Computed values

1. bare (111)-oriented gold surface, ordered monolayer of the carboxylic acid C8H8O2 (R-COOH → RCOO* + ½ H2, R = benzyl), coverage 4.58 molecules nm⁻², 2 per surface cell: rev-vdW-DF2 (remark: not checked against measurements; without the herringbone reconstruction) reaction energy per molecule (from the uncoated surface and the gas, negative if favourable) -0.11 eV, reaction energy per area (from the uncoated surface and the gas, negative if favourable) -0.5 eV/nm², work function of the uncoated surface 5.48 eV